The (010) face of BaPt₂GeBi (#11) (9.3 Å thick film) was studied in r²SCAN+SOC (remark: doubtful: it includes the strain energy of another functional's geometry), where its surface energy γ equals 0.6 J/m^2.

The (100) face of Y₆BS₅ (#12) (9.4 Å thick film) was studied in SG4 (remark: doubtful: it includes the strain energy of another functional's geometry), where its surface energy γ equals 1.4 J/m^2.

Within r²SCAN, the (010) face of MnFe₂Ni₃ (#38) (3.4 Å thick film) (remark: doubtful: it includes the strain energy of another functional's geometry) is found to have a surface energy γ of 2.1 J/m^2.

Within r²SCAN+rVV10, the (100) face of Cd₄SnSe₅ (#139) (4.0 Å thick film) is found to have a surface energy γ of 0.5 J/m^2.

Within HSEsol, the (110) surface of Nb2Mo2CN3 (P2/m) (10.2 Å film) (remark: doubtful: it includes the strain energy of another functional's geometry) is found to have a surface energy γ of 2.8 J/m^2.

The (110) face of Rb₂PdF₃Cl (#38) (7.1 Å thick film) was studied in vdW-DF3-opt1 (remark: doubtful: it includes the strain energy of another functional's geometry), where its surface energy γ equals 0.3 J/m^2.

Within GGA-PBEsol, the (001) face of silver nitrate (AgNO₃) (#18) (15.3 Å thick film) is found to have a surface energy γ of 0.2 J/m^2.

Within r²SCAN, the (110) face of HfV₂O₆ (#12) (6.5 Å thick film) is found to have a surface energy γ of 0.7 J/m^2.